Calculated properties

Crystal & System & Theory & Remark & Result \\
\hline
aminated monoclinic HfO2(001), with 3.8 bridging NH2 and 3.8 bridging OH per nm² & reaction N-H* + Hf(NMe2)4 → N-Hf(NMe2)3* + HNMe2 (Hf(NMe2)4 = tetrakis(dimethylamido)hafnium), 1.06 nm² cell & rev-vdW-DF2//r2SCAN+rVV10 & not checked against measurements; the slab has a lower form & reaction energy (from the separated reactants to the adsorbed products) -1.08 eV; reaction energy (from the separated reactants to the separated products) -0.81 eV; reaction energy (from the separated reactants to the separated products, with the surface annealed) -0.87 eV; desorption energy of the gaseous product 0.27 eV \\
bare TiN(100) surface & reaction Hf(MeCp)2Me2 → Hf(MeCp)Me2* + MeCp* (Hf(MeCp)2Me2 = dimethylbis(methylcyclopentadienyl)hafnium), surface cell area 1.78 nm² & RPBE//r2SCAN+rVV10 & not checked against measurements & reaction energy (from the separated reactants to the adsorbed products) 1.71 eV \\
OH-terminated amorphous SiO$_{2}$ (4.1 OH nm⁻²) & reaction [C4H12NSi]* + Mo(MeCp)(CO)2(NO) → [C4H12NSi]Mo(MeCp)(CO)(NO)* + CO (Mo(MeCp)(CO)2(NO) = dicarbonyl(methylcyclopentadienyl)(nitrosyl)molybdenum) at a full inhibitor layer of bis(dimethylamino)dimethylsilane (bound by SiMe2(NMe2)2 + H* → SiC4H12N* + C2H7N; 2.1 per nm²), surface cell area 1.45 nm² & optB88-vdW//r2SCAN+rVV10 & not checked against measurements; one patch of a glass that a learned potential made; the slab has a lower form & reaction energy (from the separated reactants to the adsorbed products) 0.42 eV; reaction energy (from the separated reactants to the separated products) 0.68 eV \\